Simulation summary

Q: What does HSE06 give for a missing nitrogen atom paired with silicon incorporated on the aluminum sublattice in AlN (remark: Si_Al–v_N(-4) may not be converged; shallow levels aren't counted)?
A: The lowest stable charge state is -4 e.

Q: What does HSE06 give for a missing zirconium atom paired with germanium incorporated on the zirconium sublattice in m-ZrO₂ (remark: Ge_Zr–v_Zr(-6) may not be converged; shallow levels aren't counted)?
A: The lowest stable charge state is -6 e.

Q: What does HSE06 give for Al on Si's site in 3C-SiC (space group F-43m) (remark: shallow levels aren't counted)?
A: The lowest stable charge state is -1 e.

Task: estimate the HSE06 result for silicon incorporated on the hafnium sublattice paired with lutetium incorporated on the hafnium sublattice in monoclinic HfO₂ (remark: some electrons of Lu_Hf–Si_Hf(-3) may be the host's own; shallow levels aren't counted).
Answer: lowest stable charge state -3 e

Task: estimate the HSE06 result for Ga on Si's site next to Sn on Si's site in alpha-quartz SiO2 (space group P3221) (remark: some electrons of Ga_Si–Sn_Si(-2) may be the host's own; shallow levels aren't counted).
Answer: lowest stable charge state -2 e

Task: estimate the HSE06 result for Al on Zr's site next to La on Zr's site in HfZrO4 (space group Pc) (an ordered alloy) (remark: shallow levels aren't counted).
Answer: lowest stable charge state -2 e

Task: estimate the HSE06 result for silicon on the nitrogen site paired with hafnium incorporated on the silicon sublattice in beta-Si₃N₄ (remark: some electrons of Hf_Si–Si_N(-3) may be the host's own; shallow levels aren't counted).
Answer: lowest stable charge state -3 e